{"formula": "gas-phase dissociation HfCl3(dmp)⁺ → HfCl3 + dmp⁺ (rearranged)", "case": "dmp: 3-dimethylaminopropyl", "xc": "ωB97M-V//ωB97X-D3(BJ)", "remark": "not checked against measurements", "dissociation energy (T = 0 K) [eV]": 1.13}
{"formula": "the gas-phase dissociation aniline⁺ → C6H6N (SMILES [NH]c1ccccc1) + H⁺", "xc": "ωB97M-V//ωB97X-D3(BJ)", "remark": "not checked against measurements", "dissociation energy (T = 0 K) [eV]": 9.77}